First-principles data

1. a-In-Zn-O (cation ratio In:Zn = 1:2), O atom (bonded to 4 Zn; 2.78 Å from the defect) at an O vacancy (charge +2; the missing O was bonded to 2 In and 2 Zn; nearest metals Zn at 2.2 Å, Zn at 2.7 Å, In at 2.8 Å, In at 3.0 Å and Zn at 3.1 Å): LAK on r2SCAN geometries (remark: such values missed their lab check; a learned potential made the glass) nuclear quadrupole coupling constant C_Q of ¹⁷O 3.46 MHz